DFT results

Within DFT (LDA), AlInMnNi [P4/mmm] is found to have an average volume per atom of 13 A^3/atom.